crystal & system & method & remark & result \\
\hline
bond-breaking step MoO2F2* → MoOF2* + O* on silicon-precovered molybdenum (110), 10.7 Si nm⁻² & simulation cell of 1.12 nm² in the surface plane & harmonic transition-state theory on r2SCAN+rVV10//rev-vdW-DF2 & the same calculation in rev-vdW-DF2 missed its lab check on clean surfaces' barriers; the barrier may be too high, as the path starts above the reactants' lowest state; may be too fast, as any rise to the separated fragments isn't counted & log10 of the probability of reaction per surface impingement from the gas at 300 °C 0.0 \\
CH3OH(ad) → CH2OH(ad) + H(ad) on Cp/Rh(111) (Cp precoverage 1.9 × 10¹⁴ cm⁻²) & simulation cell of 1.57 nm² in the surface plane & harmonic transition-state theory on rev-vdW-DF2 & this method missed its lab check on clean surfaces' barriers; any barrier to entering the layer is left out & log10 of the reactive sticking coefficient at 300 °C, neglecting site blocking by the layer -3.5 \\
conversion of surface-bound (CH3)2NNH2 to surface-bound CH3N(CH2)NH2 and one H adatom on Ir(111) with acac preadsorbed at an areal density of 3.1 nm⁻² & 1.61 nm² cell, acac: acetylacetonate & harmonic transition-state theory on RPBE//rev-vdW-DF2 & the layer has a lower arrangement that the search missed; the layer rearranges into a higher form than its reference, and a lower one may exist; the search may have missed a lower arrangement of the layer; may be too fast, as any rise to the separated fragments isn't counted & log10 of the reactive sticking coefficient at 300 °C, neglecting site blocking by the layer -28.3 \\
reaction Si2Cl6* → SiCl2SiCl3* + Cl* on Ni-terminated δ-Ni2Si(100) (axes b < a < c) precovered with 3.8 Cl per nm² & simulation cell of 1.05 nm² in the surface plane & harmonic transition-state theory on r2SCAN+rVV10//rev-vdW-DF2 & the same calculation in rev-vdW-DF2 missed its lab check on clean surfaces' barriers; the layer rearranges into a higher form than its reference, and a lower one may exist; any barrier to entering the layer is left out; DFT didn't follow the whole path; may be too fast, as any rise to the separated fragments isn't counted & log10 of the reactive sticking coefficient at 300 °C, neglecting site blocking by the layer 0.0 \\